Compound, Theory, Field gradient Vzz (Sr) [×10²¹ V/m²], Field gradient's asymmetry (Sr), Quadrupole coupling size (Sr) [MHz], Highest NQR line (Sr) [MHz], Field gradient Vzz (In) [×10²¹ V/m²], Field gradient's asymmetry (In)
double perovskite ReInSr₂O₆, DFT (r2SCAN), 4.48, 0.81, 33.0, 5.20, -5.48, 0.36